Computed values

Task: estimate the HSE06 result for Ga2TiS4 [P3m1, no. 156].
Answer: cell volume per atom 23.8 Å^3/atom

Q: What does HSE06 give for TKP (K3PO4) [Pnma, no. 62]?
A: The theoretical minimum vertical gap between the valence and conduction bands is 6.23 eV.

Q: What does r2SCAN give for the Pt3Au3Zn2Al4 (01-13) surface [P-3m1, no. 164]?
A: The workfunction is 4.77 eV.

Q: What does r²SCAN+rVV10 give for wurtzite aluminium arsenide [P6_3mc, no. 186]?
A: The electron effective mass m* is 0.32 m₀.
In the lab, AlAs (zincblende, F-43m) shows an electron mass of 0.35 m_e (X minimum).

Q: What does r2SCAN give for Ca7Y5Os4O24 [P1, no. 1]?
A: The volumetric mass density is 6.06 g/cm3, the formation energy with respect to competing phases is 33 meV atom⁻¹, the cohesive energy of the solid is 6.17 eV/atom and the Fermi-level density of states is 0.12 per eV per atom.

Task: estimate the HSE06 result for Ba2Cr2Ti4O13 [C2/m, no. 12].
Answer: cell volume per atom 12.5 Å^3/atom

Task: estimate the r2SCAN result for Gd12Al17Si3O45N3 [P1] (remark: the magnetic order is undecided).
Answer: net magnetic moment μ 0.00 μ_B/atom

Q: What does HSE06 give for CsCa2Cl5 [Cmmm, no. 65]?
A: The theoretical minimum vertical gap between the valence and conduction bands is 6.59 eV.